DFT results

When an O atom (bonded to 3 In and 1 Zn; 3.70 Å from the defect) at interstitial H (charge +1; as a hydroxyl; nearest metals In at 2.5 Å, In at 2.5 Å, In at 3.0 Å, In at 3.0 Å and In at 3.0 Å) in amorphous 5:1:3 indium-gallium-zinc oxide is calculated with DFT (r2SCAN) (remark: not checked against measurements; a learned potential made the glass; without the cell's charged background, about 0.2 eV higher per unit of positive charge; with the core hole its sign may differ), the initial-state O 1s binding-energy shift (relative to its element's mean in the defect-free film) is 0.16 eV and the initial-state O 1s binding-energy shift (relative to the same atom without the defect) is -0.03 eV.

When an O atom (bonded to 1 In, 1 Ga and 1 Zn; 2.89 Å from the defect) at an O vacancy (charge +2; the missing O was bonded to 2 In and 2 Zn; nearest metals Zn at 2.2 Å, In at 2.3 Å, In at 2.4 Å, Zn at 2.5 Å and Zn at 3.4 Å) in amorphous InGaZnO4 is calculated with DFT (r2SCAN) (remark: not checked against measurements; a learned potential made the glass; without the cell's charged background, about 0.2 eV higher per unit of positive charge; with the core hole its sign may differ), the initial-state O 1s binding-energy shift (relative to its element's mean in the defect-free film) is -0.32 eV and the initial-state O 1s binding-energy shift (relative to the same atom without the defect) is 0.41 eV.